1. Zn$_2$NF [Pna2$_1$], CB electrons: HSE06 with spin–orbit coupling thermopower at 600 K for a doping level of 1e+18 cm⁻³ -462 uV/K, thermopower at 600 K for a doping level of 1e+19 cm⁻³ -268 uV/K, thermopower at 600 K for a doping level of 1e+20 cm⁻³ -103 uV/K
2. Ga$_4$As$_3$P [P-43m], CB electrons: HSE06 with spin–orbit coupling thermopower at 600 K for a doping level of 1e+18 cm⁻³ -368 uV/K, thermopower at 600 K for a doping level of 1e+19 cm⁻³ -239 uV/K, thermopower at 600 K for a doping level of 1e+20 cm⁻³ -177 uV/K, thermopower at 600 K for a doping level of 1e+21 cm⁻³ -77 uV/K
3. AlCaSiH [P3m1], CB electrons: r2SCAN with spin–orbit coupling (remark: The undoped crystal's own electrons and holes change the coefficient by 10 μV/K or more up to 10¹⁸ per cm³ at 600 K and up to 10¹⁹ at 900 K, and the second set's often at heavier doping and lower temperature too. Those values hang on the gap, and on giving electrons and holes the same relaxation time. r2SCAN usually makes a gap too narrow. HSE06 gives these bands a gap of 0.89 eV) thermopower at 600 K for a doping level of 1e+18 cm⁻³ -605 uV/K, thermopower at 600 K for a doping level of 1e+19 cm⁻³ -420 uV/K, thermopower at 600 K for a doping level of 1e+20 cm⁻³ -226 uV/K, thermopower at 600 K for a doping level of 1e+21 cm⁻³ -68 uV/K
4. ZrZnBa$_2$S$_5$ [Cmc2$_1$], CB electrons: HSE06 with spin–orbit coupling thermopower at 600 K for a doping level of 1e+18 cm⁻³ -571 uV/K, thermopower at 600 K for a doping level of 1e+19 cm⁻³ -373 uV/K, thermopower at 600 K for a doping level of 1e+20 cm⁻³ -182 uV/K, thermopower at 600 K for a doping level of 1e+21 cm⁻³ -36 uV/K
5. Ru$_2$CaP$_2$ [I4/mmm], CB electrons: HSE06 with spin–orbit coupling thermopower at 600 K for a doping level of 1e+18 cm⁻³ -2 uV/K, thermopower at 600 K for a doping level of 1e+19 cm⁻³ -2 uV/K, thermopower at 600 K for a doping level of 1e+20 cm⁻³ -2 uV/K, thermopower at 600 K for a doping level of 1e+21 cm⁻³ -2 uV/K
6. ZrBa$_6$S$_8$ [Fm-3m], CB electrons: r2SCAN with spin–orbit coupling thermopower at 600 K for a doping level of 1e+18 cm⁻³ -642 uV/K, thermopower at 600 K for a doping level of 1e+19 cm⁻³ -444 uV/K, thermopower at 600 K for a doping level of 1e+20 cm⁻³ -251 uV/K, thermopower at 600 K for a doping level of 1e+21 cm⁻³ -89 uV/K
7. CuMg$_2$Ca$_2$P$_3$ [P6$_3$/mmc], CB electrons: HSE06 with spin–orbit coupling thermopower at 600 K for a doping level of 1e+18 cm⁻³ -582 uV/K, thermopower at 600 K for a doping level of 1e+19 cm⁻³ -385 uV/K, thermopower at 600 K for a doping level of 1e+20 cm⁻³ -196 uV/K, thermopower at 600 K for a doping level of 1e+21 cm⁻³ -69 uV/K
8. AgAlGeO4 [I-4], holes: r2SCAN with spin–orbit coupling thermopower at 600 K for a doping level of 1e+18 cm⁻³ 830 uV/K, thermopower at 600 K for a doping level of 1e+19 cm⁻³ 632 uV/K, thermopower at 600 K for a doping level of 1e+20 cm⁻³ 434 uV/K, thermopower at 600 K for a doping level of 1e+21 cm⁻³ 234 uV/K
9. α-NaFeO2-type BiKSe$_2$, CB electrons: r2SCAN with spin–orbit coupling (remark: The undoped crystal's own electrons and holes change the coefficient by 10 μV/K or more up to 10¹⁸ per cm³ at 900 K, and the second set's often at heavier doping and lower temperature too. Those values hang on the gap, and on giving electrons and holes the same relaxation time. r2SCAN usually makes a gap too narrow. HSE06 gives these bands a gap of 1.17 eV) thermopower at 600 K for a doping level of 1e+18 cm⁻³ -464 uV/K, thermopower at 600 K for a doping level of 1e+19 cm⁻³ -271 uV/K, thermopower at 600 K for a doping level of 1e+20 cm⁻³ -113 uV/K
10. Sn$_2$Te$_5$ [C2/m], hole carriers: r2SCAN with spin–orbit coupling (remark: The undoped crystal's own electrons and holes change the coefficient by 10 μV/K or more up to 10¹⁸ per cm³ at 300 K, up to 10¹⁹ at 600 K and up to 10¹⁹ at 900 K, and the second set's often at heavier doping and lower temperature too. Those values hang on the gap, and on giving electrons and holes the same relaxation time. r2SCAN usually makes a gap too narrow. HSE06 gives these bands a gap of 0.32 eV) thermopower at 600 K for a doping level of 1e+18 cm⁻³ 109 uV/K, thermopower at 600 K for a doping level of 1e+19 cm⁻³ 181 uV/K, thermopower at 600 K for a doping level of 1e+20 cm⁻³ 81 uV/K
11. β-PbTeO$_3$, hole carriers: r2SCAN with spin–orbit coupling thermopower at 600 K for a doping level of 1e+18 cm⁻³ 788 uV/K, thermopower at 600 K for a doping level of 1e+19 cm⁻³ 590 uV/K, thermopower at 600 K for a doping level of 1e+20 cm⁻³ 392 uV/K, thermopower at 600 K for a doping level of 1e+21 cm⁻³ 197 uV/K
12. Ag2GeF6 [P21/c], holes: r2SCAN with spin–orbit coupling (remark: The holes are so heavy that they may hop rather than move in bands, which the calculation assumes) thermopower at 600 K for a doping level of 1e+18 cm⁻³ 861 uV/K, thermopower at 600 K for a doping level of 1e+19 cm⁻³ 663 uV/K, thermopower at 600 K for a doping level of 1e+20 cm⁻³ 465 uV/K, thermopower at 600 K for a doping level of 1e+21 cm⁻³ 266 uV/K